Simulation summary

| Formula | Space group | System | Functional | Remark | Result |
|---|---|---|---|---|---|
| Ta3N5 | Cmcm | Nb on Ta's site, site 8f at 0 0.13 0.56, in equilibrium with the phases into which the crystal would decompose | r2SCAN with HSE06 band edges | - | energy of defect formation with the Fermi level at the gap centre 0.53 eV |
| Sc₃IrAg | Cmcm | 193Ir Mössbauer resonance | DFT (r2SCAN) | - | Mössbauer quadrupole splitting of iridium -0.83 mm/s; Ir-site V_zz -5.39 ×10²¹ V/m²; Ir quadrupolar asymmetry parameter η_Q 0.06 |
| Ni₅Pt₂ | C2/m | - | DFT (r2SCAN) | - | Pt-site V_zz 3.51 ×10²¹ V/m²; Pt quadrupolar asymmetry parameter η_Q 0.27 |
| Er2Ge2O7 | P41212 | interstitial Ge, in the growth that favours it most | r2SCAN with HSE06 band edges | further charges may be stable | formation energy E_f of the defect with charge +1 for a Fermi level at the top of the valence band 1.73 eV |
| calcium indium oxide (CaIn₂O₄) | Fd3̄m | native In interstitial, optimal growth conditions for forming the defect | r2SCAN with HSE06 band edges | - | energy of defect formation with the Fermi level at the gap centre -0.18 eV |
| K₂PbMnBr₆ | R3̄ | - | r2SCAN + SOC | - | magneto-crystalline anisotropy energy density K_MCA 0.0042 MJ/m³; MAE 0.0086 meV per magnetic atom |
| TaPd₆In | P4/mmm | - | DFT (r2SCAN) | - | width of the hyperbolic region 0.00 eV |
| Li₆OsN₄ | P4₂/nmc | - | DFT (r2SCAN) | - | Os-site V_zz 28.6 ×10²¹ V/m²; Os quadrupolar asymmetry parameter η_Q 0.00; absolute value of eQV_zz/h at the osmium nucleus 594 MHz; highest Os NQR frequency 297 MHz |
| MgMnAu₂O₆ | C2/c | 197Au Mössbauer resonance | DFT (r2SCAN) | - | Mössbauer quadrupole splitting of gold -0.82 mm/s; Au-site V_zz -7.42 ×10²¹ V/m²; Au quadrupolar asymmetry parameter η_Q 0.54 |
| amorphous Ga8Te71Se21 | - | - | r2SCAN with HSE06's shift | - | calculated Tauc gap 0.784 eV; refractive index (1550 nm) 3.982 |
| NbCo₂Ir | P4/mmm | - | DFT (r2SCAN) | - | Ir-site V_zz -5.43 ×10²¹ V/m²; Ir quadrupolar asymmetry parameter η_Q 0.00; absolute value of eQV_zz/h at the iridium nucleus 107 MHz; highest Ir NQR frequency 53.6 MHz |
| KV₂O₄(IO₃)₃ | Ima2 | with r2SCAN cell and atomic positions | G0W0 and the Bethe-Salpeter equation, for the lowest exciton, which may be dark or indirect | - | calculated optical (excitonic) gap 2.50 eV |